Computed values

a-InGaZnO (In:Ga:Zn = 3:2:1), Zn atom (bonded to 4 O at 1.94 to 2.13 Å), quenched sample no. 1, free of defects | r²SCAN (remark: such values missed their lab check; a learned potential made the glass) | ⁶⁷Zn quadrupole coupling constant (C_Q) 26.6 MHz | EFG tensor asymmetry 0.47
amorphous InGaZnO4 (cooled at 270 K/ps), Zn atom (bonded to 4 O at 1.91 to 2.13 Å), defect-free, quenched sample 8 | r²SCAN with semicore states (remark: such values missed their lab check; a learned potential made the glass; the sign means little, as η is near 1) | ⁶⁷Zn quadrupole coupling constant (C_Q) 26.6 MHz
amorphous ternary oxide containing indium and zinc in a mole ratio of 2 to 1, Zn atom (bonded to 4 O at 1.90 to 2.08 Å), quenched sample no. 2, free of defects | r²SCAN (remark: such values missed their lab check; a learned potential made the glass; the sign means little, as η is near 1) | ⁶⁷Zn quadrupole coupling constant (C_Q) 24.2 MHz | EFG tensor asymmetry 0.92
a-InGaZnO (In:Ga:Zn = 1:1:4), Zn atom (with a share of the trapped electrons; neighbours O at 1.98, 2.01 and 2.09 Å; nearest metal Zn at 2.57 Å; 4.43 Å from the defect) at interstitial H (charge -1; as a hydroxyl; nearest metals Zn at 2.5 Å, Zn at 2.5 Å, Zn at 2.5 Å, Zn at 2.6 Å and Zn at 3.1 Å) | r²SCAN (remark: such values missed their lab check; a learned potential made the glass; metals trap two of the electrons, and in HSE06 such forms are almost never as stable as charge +1) | ⁶⁷Zn quadrupole coupling constant (C_Q) 16.5 MHz | EFG tensor asymmetry 0.52
a-InGaZnO (In:Ga:Zn = 5:1:3), Zn atom (bonded to 4 O; 3.30 Å from the defect) at an O vacancy (charge +2; the missing O was bonded to 2 In and 2 Zn; nearest metals Zn at 2.3 Å, In at 2.6 Å, Zn at 2.8 Å, In at 2.8 Å and Ga at 3.1 Å) | HSE06 on r²SCAN geometries (remark: such values missed their lab check; a learned potential made the glass; includes a lasting rearrangement of the glass) | ⁶⁷Zn quadrupole coupling constant (C_Q) -22.4 MHz
amorphous ternary oxide containing indium and zinc in a mole ratio of 1 to 5, Zn atom (neighbours O at 1.86, 1.93 and 1.96 Å; nearest metal Zn at 2.85 Å; 3.99 Å from the defect) at interstitial H (charge +1; as a hydroxyl; nearest metals Zn at 2.3 Å, Zn at 2.4 Å, Zn at 2.4 Å, Zn at 2.5 Å and Zn at 2.9 Å) | HSE06 on r²SCAN geometries (remark: such values missed their lab check; a learned potential made the glass; includes a lasting rearrangement of the glass) | ⁶⁷Zn quadrupole coupling constant (C_Q) 50.8 MHz | EFG tensor asymmetry 0.43
a-InGaZnO (In:Ga:Zn = 2:1:1), Zn atom (bonded to 4 O; 3.39 Å from the defect) at an O vacancy holding one H (charge +1; as H on metal; the missing O was bonded to 3 In and 1 Zn; nearest metals In at 1.9 Å, In at 2.5 Å, Zn at 2.6 Å, In at 2.7 Å and In at 3.3 Å) | HSE06 on r²SCAN geometries (remark: such values missed their lab check; a learned potential made the glass; includes a lasting rearrangement of the glass) | ⁶⁷Zn quadrupole coupling constant (C_Q) 10.2 MHz
amorphous In-Ga-Zn oxide (In:Ga:Zn = 4:1:1), Zn atom (bonded to 4 O; 3.36 Å from the defect) at interstitial H (charge -1; as H on metal; nearest metals In at 1.9 Å, In at 2.1 Å, In at 2.9 Å, In at 3.0 Å and Zn at 3.4 Å) | LAK on r²SCAN geometries (remark: such values missed their lab check; a learned potential made the glass; usually not the lowest form at this charge) | ⁶⁷Zn quadrupole coupling constant (C_Q) 32.6 MHz
amorphous ternary oxide containing gallium and zinc in a mole ratio of 1 to 2, Zn atom (bonded to 4 O; 3.39 Å from the defect) at an O vacancy holding one H (charge +1; as H on metal; the missing O was bonded to 2 Ga and 1 Zn; nearest metals Ga at 1.7 Å, Zn at 2.9 Å, Ga at 3.0 Å, Zn at 3.4 Å and Zn at 3.4 Å) | LAK on r²SCAN geometries (remark: such values missed their lab check; a learned potential made the glass) | ⁶⁷Zn quadrupole coupling constant (C_Q) -40.2 MHz
amorphous ternary oxide containing indium and zinc in a mole ratio of 1 to 1, Zn atom (bonded to 5 O at 2.04 to 2.15 Å), quenched sample no. 3, free of defects | LAK on r²SCAN geometries (remark: such values missed their lab check; a learned potential made the glass) | ⁶⁷Zn quadrupole coupling constant (C_Q) 15.4 MHz
a-InGaZnO (In:Ga:Zn = 1:4:1), Zn atom (bonded to 5 O; 2.92 Å from the defect) at an O vacancy holding one H (charge +1; as H on metal; the missing O was bonded to 3 Ga; nearest metals Ga at 1.8 Å, Ga at 2.0 Å, Ga at 2.2 Å, Ga at 3.1 Å and Zn at 3.1 Å) | LAK on r²SCAN geometries (remark: such values missed their lab check; a learned potential made the glass) | ⁶⁷Zn quadrupole coupling constant (C_Q) -15.7 MHz
a-InGaZnO (In:Ga:Zn = 3:1:2), Zn atom (bonded to 4 O; 3.66 Å from the defect) at an O vacancy holding one H (charge +1; as H on metal; the missing O was bonded to 1 In, 1 Ga and 2 Zn; nearest metals Ga at 1.7 Å, In at 2.2 Å, Zn at 2.9 Å, Zn at 3.0 Å and Zn at 3.0 Å) | r²SCAN (remark: such values missed their lab check; a learned potential made the glass; includes a lasting rearrangement of the glass) | ⁶⁷Zn quadrupole coupling constant (C_Q) 17.7 MHz | EFG tensor asymmetry 0.62
amorphous ternary oxide containing indium and zinc in a mole ratio of 1 to 3, Zn atom (bonded to 5 O at 2.04 to 2.17 Å), quenched sample no. 3, free of defects | LAK on r²SCAN geometries (remark: such values missed their lab check; a learned potential made the glass) | ⁶⁷Zn quadrupole coupling constant (C_Q) 15.5 MHz
amorphous ternary oxide containing gallium and zinc in a mole ratio of 1 to 1, Zn atom (with a share of the trapped electrons; neighbours O at 1.93, 2.08 and 2.14 Å; nearest metal Ga at 2.41 Å; 3.67 Å from the defect) at interstitial H (charge -1; as a hydroxyl; nearest metals Ga at 2.4 Å, Zn at 2.4 Å, Ga at 2.7 Å, Ga at 2.8 Å and Ga at 2.8 Å) | HSE06 on r²SCAN geometries (remark: such values missed their lab check; a learned potential made the glass; metals trap two of the electrons, and in HSE06 such forms are almost never as stable as charge +1; includes a lasting rearrangement of the glass) | ⁶⁷Zn quadrupole coupling constant (C_Q) -20.7 MHz | EFG tensor asymmetry 0.46
a-InGaZnO (In:Ga:Zn = 3:1:1), Zn atom (bonded to 4 O at 1.94 to 2.11 Å), quenched sample no. 4, free of defects | r²SCAN with semicore states (remark: such values missed their lab check; a learned potential made the glass) | ⁶⁷Zn quadrupole coupling constant (C_Q) 21.9 MHz
amorphous In-Ga-Zn oxide (In:Ga:Zn = 4:2:3), Zn atom (bonded to 4 O; 3.33 Å from the defect) at an O vacancy (charge 0; the missing O was bonded to 3 In; nearest metals In at 1.5 Å, In at 2.1 Å, In at 2.5 Å, Zn at 2.8 Å and Zn at 3.3 Å) | LAK on r²SCAN geometries (remark: such values missed their lab check; a learned potential made the glass) | ⁶⁷Zn quadrupole coupling constant (C_Q) 27.2 MHz